DFT results

Task: estimate the ωB97M-V/SMD//B3LYP-D4 result for the second intermediate in the aqueous cleavage of the Ge-Ge bond of GeH2(GeH3)-GeH3 (a cluster model of germanium) by OH⁻ (no further explicit waters, etchant at 1 mol/L, associative path; at this point: with the bond broken and a new group on the center).
Answer: intrinsic atomic orbital charge on the central Ge 0.69 e, intrinsic atomic orbital charge on the leaving Ge -0.41 e and Ge-O Wiberg bond order (new bond) 0.75

Q: What does rev-vdW-DF2 give for gaseous Zn2Br4 in the saturated vapor over solid ZnBr2 (space group I41/acd framework structure, 16 formula units per primitive unit cell) (remark: this method missed its lab check on differences between like compounds; melting and decomposition are ignored; this functional's sublimation energies depend on the pseudopotentials)?
A: The mole fraction (at the temperature where the vapor pressure is 1 Torr) is 0.0046.

Q: What does RPBE//rev-vdW-DF2 give for the reaction Ru(Me-amd)2(CO)2* → Ru(Me-amd)2(CO)* + CO* on Ru(0001) (Me-amd: N,N'-dimethylacetamidinate) (remark: the barrier may be far too high, as the path may not begin at the reactant's lowest pose)?
A: The activation barrier from the adsorbed reactant is 0.36 eV and the energy of the transition state relative to the gas-phase reactant is -0.43 eV.

Q: What does harmonic transition-state theory on RPBE//rev-vdW-DF2 give for the reaction MoOBr4* → MoBr4* + O* on Mo/Si-terminated tetragonal MoSi2(110)?
A: The log10 of the forward rate constant in s⁻¹ (200 °C) is 4.3, the log10 of the forward rate constant in s⁻¹ (300 °C) is 5.8, the log10 of the forward rate constant in s⁻¹ (400 °C) is 6.8, the log10 of the backward rate constant in s⁻¹ (300 °C, per site at unit coverages) is 1.2 and the log10 of the reaction probability per collision from the gas (300 °C) is 0.0.

Task: estimate the RPBE on r2SCAN geometries result for the recoil ejection of Cl from the surface of Cl-modified NiAl(110) (4.3 Cl nm⁻² added to the bare surface) (kick along the outward normal to the Cl atom, which has 1 Cl-Ni and 1 Cl-Al bonds to the surface and is outermost, 0.92 nm² cell at 0 K) (remark: not checked against measurements).
Answer: frozen-atom removal energy (to take neutral Cl far away with every atom frozen) 3.02 eV

Task: estimate the DFT-HSE06 result for Ir on Ti's site in Pb2ZrTiO6 (R3m).
Answer: lowest stable charge -5 e

Q: What does r2SCAN-D4/SMD//B3LYP-D4 give for the aqueous cleavage of the Si-O bond of Si(OH)3-OPO(OH)2 (a cluster model of phosphosilicate glass) by HO2⁻ (keeping its O-O bond) (associative attack at 1 molar etchant, with 3 more water molecules included explicitly) (remark: this method missed its lab check)?
A: The Gibbs energy of the reactant complex relative to the separated reactants (25 °C) is -97.4 kJ/mol, the Gibbs energy of the first transition state relative to the separated reactants (Si-O forms and 2 H transfers, 25 °C) is -41.4 kJ/mol, the Gibbs energy of the intermediate relative to the separated reactants (adduct, 25 °C) is -55.7 kJ/mol, the Gibbs energy of the second transition state relative to the separated reactants (Si-O breaks, 25 °C) is -42.7 kJ/mol and the Gibbs energy of the product complex relative to the separated reactants (25 °C) is -81.0 kJ/mol.

Q: What does HSE06-D3(BJ)//r2SCAN+rVV10 give for the etch step (*O)SiF3 + HF(g) + MeOH(g) → *OH + CH3OH(g) + SiF4(g) (HF breaking the last Si-O back bond, with MeOH as the proton's relay; once the site has reacted with 2 HF) on single-silanol-terminated (101) surface of α-cristobalite SiO2 with a hydroxyl density of 4.9 nm⁻² (cell area 1.63 nm²) (remark: r2SCAN+rVV10 missed its lab check on barriers; the saddle may be that of another motion)?
A: The activation barrier (from the adsorbed state) is 0.64 eV, the transition-state energy (relative to the separated reactants) is -0.55 eV, the reverse barrier (from the adsorbed products) is 0.56 eV and the overall barrier (largest rise from any state to a later one, desorption included) is 1.17 eV.

Q: What does RPBE + transition-state theory with a kT/h prefactor give for an interfacial Ge dangling bond (Si₂Ge back-bonds) at SiO2 on unstrained Si0.25Ge0.75(001) (0.9 Å into the Si0.25Ge0.75 from interface 1, total charge 0, reaction: Ge-H → H in one of that atom's back bonds) (remark: one path at one site in one model; the same calculation in HSE06 missed its lab check)?
A: The log10 of the zero-point-corrected forward rate per second (at 125 °C) is -4.9 and the log10 of the zero-point-corrected forward rate per second (at 400 °C) is 2.6.

Task: estimate the r2SCAN on HSE06 geometries result for Zr-site Pd in m-zirconia (charge +2, spin 1, about C1 symmetry, nucleus: O with 3 Zr at 2.17 to 2.25 Å, 2.61 Å from the atom with the most spin) (remark: a lower, rearranged state exists).
Answer: quadrupole coupling eQVzz/h of ¹⁷O -11.8 MHz and net spin on the atom (in its Voronoi cell) 0.727 electrons

Q: What does r2SCAN+rVV10 give for W(110), with half a layer of O in threefold hollows (2×1), after adsorbing 14.2 Cl per nm² (1.13 nm² cell) (remark: a rebuilt layer, which a real surface needn't reach; from a provisional projection)?
A: The mean ICOHP of the intact back bonds to O, W before the modification (surface W bonded to 1 Cl of the added atoms) is -2.64 eV and the mean ICOHP of the intact back bonds to O, W after the modification (surface W bonded to 1 Cl of the added atoms) is -2.53 eV.

Task: estimate the optB88-vdW//rev-vdW-DF2 result for the reaction Ru(chd)(CO)3* → Ru(CO)3* + chd* on Al-terminated RuAl(100) precovered with 14.9 Al per nm² (1.61 nm² cell, chd: 1,3-cyclohexadiene) (remark: the same calculation in rev-vdW-DF2 missed its lab check on clean surfaces' barriers; the layer is metastable; DFT didn't follow the whole path).
Answer: energy of the transition state relative to the gas-phase reactant -0.88 eV